Sc3Rh3Ge2As (P-62m) by DFT-r2SCAN -> interband contribution to ε2 at 0.5 eV 30, interband contribution to ε2 at 0.75 eV 24, interband contribution to ε2 at 1 eV 21, interband contribution to ε2 at 1.25 eV 19, interband contribution to ε2 at 1.5 eV 21, interband contribution to ε2 at 2 eV 14
Ra2OAtF (C2/m) by DFT-HSE06 -> theoretical band gap 3.5 eV
C12H8CdN4O2 (P21/c) by r2SCAN+rVV10 -> bulk-to-shear modulus ratio 1.72, speed of sound (longitudinal) 4.00 km s⁻¹, transverse wave speed cT 2.29 km s⁻¹, Debye sound velocity vD 2.54 km s⁻¹, θD 343 K, κ_min 0.98 W/m·K
C10H9N3O2 (P2_1) by r2SCAN+rVV10 -> effective mass of electrons 6.10 m_e
ZrB12H12 (C2/c) by DFT-HSE06 -> theoretical minimum direct band gap 1.44 eV
RbLi2CuSe2 (rubidium lithium copper selenide) (I4/mmm) by r2SCAN+rVV10 -> rubidium electric field gradient (Vzz) 1.00 ×10²¹ V/m², η of the EFG at Rb 0.00, magnitude of e²qQ/h at the Rb site 3.24 MHz, Rb NQR frequency ν_NQR (highest line) 1.62 MHz, lithium electric field gradient (Vzz) 0.046 ×10²¹ V/m², η of the EFG at Li 0.00
Pd2RhSn (I-4m2) by DFT-r2SCAN -> spectral extent of optical hyperbolicity 0.00 eV, absorptive part ε2 of the interband dielectric function averaged from 800 to 2500 nm 32
intermetallic W4Mo5Cr (P4/mmm) by DFT-r2SCAN -> W 5d partial density of states at the Fermi level per eV per W atom 0.37, Mo 4d partial density of states at the Fermi level per eV per Mo atom 0.50, Cr 3d partial density of states at the Fermi level per eV per Cr atom 0.67